Simulation summary

compound; symmetry; theory; result
Rh2GeSi; P21/m; r2SCAN; "d_NN(Rh–Si) 2.41 angstrom; d_NN(Rh–Ge) 2.48 angstrom"
Ag3 Cu1 La3; Imm2, orthorhombic; r2SCAN; "d_NN(Cu–Ag) 2.57 angstrom; nearest-neighbour spacing d(Ag–Ag) 2.82 angstrom; d_NN(La–Cu) 3.04 angstrom; d_NN(La–Ag) 3.20 angstrom"
Al3 Ni12 V1; P4/mmm, tetragonal; r2SCAN; "nearest-neighbour spacing d(Ni–Ni) 2.46 angstrom; d_NN(V–Ni) 2.46 angstrom; d_NN(Ni–Al) 2.48 angstrom"
Co1 Fe1 Ga1 Rh1; F-43m, cubic; r2SCAN; "d_NN(Co–Ga) 2.54 angstrom; d_NN(Fe–Co) 2.54 angstrom; d_NN(Fe–Rh) 2.54 angstrom"
TiCo2B4; Immm; r2SCAN; "nearest-neighbour spacing d(B–B) 1.77 angstrom; d_NN(Co–B) 2.01 angstrom; d_NN(Ti–B) 2.32 angstrom"
MnCu3Zn4; Pmma; r2SCAN; "d_NN(Cu–Zn) 2.52 angstrom; d_NN(Mn–Zn) 2.61 angstrom"
La1 Pd1 Zn2; Cmcm, orthorhombic; r2SCAN; "d_NN(Pd–Zn) 2.67 angstrom; d_NN(La–Pd) 2.81 angstrom"
Bi1 Br4 Hg2 Tl1; Cm, monoclinic; r²SCAN+rVV10; "d_NN(Bi–Br) 2.78 angstrom; d_NN(Bi–Hg) 3.05 angstrom; nearest-neighbour spacing d(Hg–Hg) 3.10 angstrom; d_NN(Tl–Hg) 3.18 angstrom"
Ca4ReN5; I4; r2SCAN; "d_NN(Re–N) 1.79 angstrom; d_NN(Ca–N) 2.33 angstrom"
As4 Hg9 O16; R3c, rhombohedral; r2SCAN; "d_NN(As–O) 1.66 angstrom; d_NN(Hg–O) 2.17 angstrom"
C1 La2 Sb2 Sc2; I4/mmm, tetragonal; r2SCAN; "d_NN(Sc–C) 2.30 angstrom; d_NN(La–C) 2.69 angstrom; d_NN(Sc–Sb) 3.12 angstrom"
Ba3SrOs2O9; P-3m1; r2SCAN; "d_NN(Os–O) 1.90 angstrom; d_NN(Sr–O) 2.35 angstrom; d_NN(Ba–O) 2.90 angstrom"